α-cristobalite GeO2 (P41212, no. 92)
functional: HSE06
mean electron mass: 0.45 electron masses

BiInO3 (P63/mmc)
functional: PBEsol
mean electron mass: 0.42 electron masses

GeHfO4 (I41/a, no. 88)
functional: PBEsol
mean electron mass: 0.73 electron masses

P2Ru2SSe (P-1, no. 2), 4 + 4 superlattice
functional: r²SCAN
mean electron mass: 1.25 electron masses

SeZn (P42/mnm, no. 136)
functional: PBEsol
mean electron mass: 0.11 electron masses
measured: SeZn (zincblende, F-43m): electron mass 0.14 m_e (300 K)

AgAlCuGaSe2Te2 (C2, no. 5), 1 + 1 superlattice
functional: r²SCAN
mean electron mass: 0.12 electron masses

Ba2Ca2SeSTe2 (Pm), 1 + 1 superlattice
functional: PBEsol
remark: doubtful
mean electron mass: 0.37 electron masses

Ga2S2Se2Zn (Cmm2, no. 35), 1 + 1 superlattice
functional: mBJ
mean electron mass: 0.26 electron masses

Al2AuKO4 (P-6m2, no. 187), 1 + 1 superlattice
functional: PBEsol
mean electron mass: 0.73 electron masses

zircon-type O4SiZr
functional: r²SCAN
remark: doubtful
mean electron mass: 3.60 electron masses

Hf2SiGeO8 (P2/c), 2 + 2 superlattice
functional: r²SCAN
mean electron mass: 0.63 electron masses

PbS2SeSn2 (Cmc21, no. 36)
functional: r²SCAN
mean electron mass: 0.29 electron masses